Calculated properties

* W4Se5Te3 (P3m1), Bi substituting for Se (site 3 of 5), 1 in 15: r2SCAN meta-GGA (remark: doubtful: the moment doesn't fit the electron count, so bands are partly filled on this k-mesh) net spin moment of the cell 0.567 μB, largest spin moment on one atom 0.120 μB
* MnK2S2 (Ibam, no. 72), Ba_K defect, 12.5% Ba: DFT (PBE) net spin moment of the cell 19 μB, largest spin moment on one atom 4.021 μB
* ZrNbN2 (P-3m1), neutral Zr vacancy, 32-atom cell, from the pure elements: PET-MAD-S 1.6 (machine-learned potential) formation energy 3.5 eV
* SrTiO3 (P4/mbm): TPSS theoretical band gap 2.1 eV; vs experimental value: SrTiO3 (cubic perovskite, Pm-3m): band gap = 3.3 eV (indirect, approximate)